Calculated properties

When Pb4SSe2Te (R3m, No. 160) is calculated with r²SCAN+rVV10+SOC, the average volume per atom is 29.3 Å^3/atom.

We ran r²SCAN on Cu2SnBi (P-3m1) (P-3m1 order with 50% unlike pairs) and found that its average volume per atom is 20.0 Å^3/atom.

We ran rSCAN on KAg2PSe4 (I222, No. 23) (remark: doubtful: it includes the strain energy of another functional's geometry) and found that its formation energy per atom is -0.46 eV/atom.

When Ge7S3SeTe3 (R3m) is calculated with GGA-PBEsol, the formation energy per atom is -0.16 eV/atom.